Calculations on C on Si's site next to Mg on Si's site in β-Si3N4 (P63/m) (charge -1, spin 1/2, about C1 symmetry, nucleus: N with 2 Si at 1.70 Å, with the most spin) with HSE06 yield an atomic p spin population ρp (PAW sphere) of 0.435 electrons.
With HSE06, we obtain for the N–Si complex (NO–SiHf) in ordered Hf0.5Zr0.5O2 (Pc, monoclinic) (polar orthorhombic phase, Hf and Zr in alternate (001) planes, charge +2, spin 1/2, on the O site with 2 Hf and 2 Zr at a mean 2.19 Å, about C1 symmetry, nucleus: O with 1 N at 1.36 Å, 1 Zr at 2.15 Å and 1 Hf at 2.24 Å, 1.36 Å from the atom with the most spin) an atomic p spin population ρp (PAW sphere) of 0.162 electrons.
Calculations on the B–B complex (BMg–BMg) in MgO (magnesium monoxide) (charge +1, spin 1/2, about C2 symmetry, nucleus: O with 1 B at 1.43 Å and 4 Mg at 2.01 to 2.41 Å, 1.43 Å from the atom with the most spin, mean of 2 alike) with HSE06 (remark: this charge is never the stable one) yield an atomic p spin population ρp (PAW sphere) of 0.051 electrons.
Calculations on Pd on In's site in bixbyite In2O3 (Ia-3) (charge 0, spin 1/2, on the In site with 6 O at a mean 2.18 Å, about Ci symmetry, nucleus: O with 3 In at 2.11 to 2.18 Å and 1 Pd at 2.27 Å, 2.27 Å from the atom with the most spin, mean of 2 alike) with HSE06 yield an atomic p spin population ρp (PAW sphere) of 0.112 electrons.
Calculations on the Ga–F complex (Ga_{Zr}–F_{i}) in monoclinic zirconium oxide (charge -1, spin 1/2, about C1 symmetry, nucleus: O with 3 Zr at 2.06 to 2.14 Å, 2.49 Å from the atom with the most spin) with HSE06 (remark: this charge is never the stable one) yield an atomic p spin population ρp (PAW sphere) of 0.030 electrons.
With HSE06, we obtain for a substitutional Pt impurity at the Ga site (PtGa) in GaN (gallium mononitride) (charge +2, spin 1/2, about Cs symmetry, nucleus: N with 3 Ga at 1.97 to 2.02 Å and 1 Pt at 1.98 Å, 1.98 Å from the atom with the most spin, mean of 2 alike) an atomic p spin population ρp (PAW sphere) of 0.131 electrons.
With HSE06, we obtain for La on Al's site next to La on Al's site in alpha-Al2O3 (R-3c) (charge -1, spin 1/2, about C1 symmetry, nucleus: O with 4 Al at 1.87 to 2.04 Å, 3.04 Å from the atom with the most spin) an atomic p spin population ρp (PAW sphere) of 0.003 electrons.
With HSE06, we obtain for Co on Ga's site in InGaZnO4 (P2/m) (Ga and Zn ordered in rows, charge -1, spin 3/2, about Cs symmetry, nucleus: O with 2 Zn at 1.94 Å, 1 Co at 2.00 Å and 1 Ga at 2.01 Å, 2.0 Å from the atom with the most spin) an atomic p spin population ρp (PAW sphere) of 0.039 electrons.
With HSE06, we obtain for a substitutional vanadium impurity at the Ti site in anatase (titanium(IV) oxide) (charge +2, spin 1/2, about C1 symmetry, nucleus: O with 1 V at 1.79 Å and 2 Ti at 2.08 to 2.10 Å, 2.62 Å from the atom with the most spin) (remark: a lower, rearranged state exists) an atomic p spin population ρp (PAW sphere) of 0.041 electrons.
With HSE06, we obtain for the C–Zr complex (CSi–ZrSi) in α-quartz silicon(IV) oxide (charge +1, spin 1/2, about C1 symmetry, nucleus: O with 1 Si at 1.68 Å, with the most spin) an atomic p spin population ρp (PAW sphere) of 0.714 electrons.
Calculations on the Si–vacancy complex (SiLa–VLa) in hexagonal lanthanum(III) oxide (charge -1, spin 1/2, about C1 symmetry, nucleus: O with 1 O at 2.40 Å and 4 La at 2.48 to 3.04 Å, with the most spin) with HSE06 (remark: this charge is never the stable one) yield an atomic p spin population ρp (PAW sphere) of 0.610 electrons.
Calculations on a substitutional Mg impurity at the Ge site (MgGe) in quartz-type germanium oxide (charge -1, spin 1/2, about C2 symmetry, nucleus: O with 1 Ge at 1.74 Å and 1 Mg at 1.96 Å, with the most spin, mean of 2 alike) with HSE06 yield an atomic p spin population ρp (PAW sphere) of 0.402 electrons.
With HSE06, we obtain for the Fe–S complex (FeGa–SO) in β-gallia (charge +2, spin 5/2, on the O site with 3 Ga at a mean 1.91 Å and the Ga site with 6 O at a mean 2.00 Å, about C1 symmetry, nucleus: O with 3 Ga at 1.89 to 2.07 Å and 1 Fe at 2.10 Å, 2.1 Å from the atom with the most spin) an atomic p spin population ρp (PAW sphere) of 0.057 electrons.
With HSE06, we obtain for Y on Al's site next to interstitial N in wurtzite AlN (P63mc) (charge 0, spin 1/2, about Cs symmetry, nucleus: N with 4 Al at 1.85 to 1.91 Å, 2.72 Å from the atom with the most spin, mean of 2 alike) an atomic p spin population ρp (PAW sphere) of 0.007 electrons.
With HSE06, we obtain for Zr on Hf's site next to interstitial O in monoclinic HfO2 (P21/c) (charge +1, spin 1/2, about C1 symmetry, nucleus: O with 2 Hf at 2.06 to 2.13 Å, 1 Zr at 2.10 Å and 1 O at 2.20 Å, 2.2 Å from the atom with the most spin) (remark: this charge is never the stable one) an atomic p spin population ρp (PAW sphere) of 0.170 electrons.
Calculations on the Mg–Mg complex (MgB–MgB) in c-boron nitride (charge -1, spin 1/2, about C2v symmetry, nucleus: N with 4 B at 1.54 to 1.58 Å, 2.37 Å from the atom with the most spin, mean of 4 alike) with HSE06 yield an atomic p spin population ρp (PAW sphere) of 0.030 electrons.